Simulation summary

| crystal | symmetry | functional | remark | K$_0$ [GPa] |
|---|---|---|---|---|
| tetragonal Ni$_2$SnTi$_2$ | P4$_2$/mnm | MACE-MPA-0 (machine-learned potential) | - | 138 |
| cubic InNiRuZr | F-43m | DFT-PBEsol | - | 174 |
| monoclinic CdHgSe$_2$Te$_2$Zn$_2$ | Pm | PET-MAD-S 1.6 (machine-learned potential) | - | 46 |
| tetragonal Ge$_2$MgP$_4$Zn | I-4 | PET-OMat-S (machine-learned potential) | - | 68 |
| orthorhombic I$_3$In$_2$Na | Immm | PET-OMat-S (machine-learned potential) | - | 14 |
| tetragonal AgAlLiScSe$_4$ | I-4 | DFT-r2SCAN | - | 44 |
| tetragonal Ba$_2$PSb$_2$Sc$_2$ | I4/mmm | MACE-MPA-0 (machine-learned potential) | - | 39 |
| monoclinic BaCa$_4$O$_6$Sr | C2/m | rigid-ion Morse (force field) | - | 97 |
| rhombohedral La$_4$N$_2$O | R-3m | DFT-PBEsol | - | 67 |
| La2CSe | R-3m | DFT-r2SCAN | - | 83 |
| orthorhombic AlAsGa$_2$N$_2$ | Imm2 | MACE-MPA-0 (machine-learned potential) | doubtful: it relaxed to a cell whose proportions differ from the given one's by over 8% | 98 |
| trigonal Ga$_2$LaNi$_2$Sc | P-3m1 | PET-OMat-S (machine-learned potential) | - | 86 |
| orthorhombic In$_2$Te$_5$ | Cmc2$_1$ | PET-OMAD-S+D3(BJ) (machine-learned potential) | - | 31 |
| Ir2Rh7 | P-31m | PET-OMat-S (machine-learned potential) | - | 264 |
| orthorhombic Al$_4$BaS$_8$Sr | C222 | DFT-PBEsol | - | 38 |
| cubic C$_4$NbTa$_3$ | Pm-3m | PET-OMAD-S (machine-learned potential) | - | 299 |
| tetragonal Co$_5$NbTi$_4$ | P4/mmm | PET-OMat-S (machine-learned potential) | - | 159 |
| monoclinic C$_4$Ti$_2$WZr | C2/m | DFT-PBEsol | - | 287 |
| tetragonal AlMn$_2$Si | P4/mmm | DFT-PBEsol | - | 197 |
| SrRhCoAs2 | I-4m2 | DFT-PBEsol | - | 87 |
| rhombohedral Hf$_3$RhS$_6$ | R-3 | MACE-MPA-0 (machine-learned potential) | - | 81 |
| Sn2Ge3Se2Te3 | R3m | MACE-MPA-0 (machine-learned potential) | - | 26 |
| tetragonal GeLaMg$_2$Sn | I4mm | DFT-PBEsol | - | 58 |
| cubic Cu$_4$Pd$_3$Pt | Im-3m | PET-OMAD-S (machine-learned potential) | - | 177 |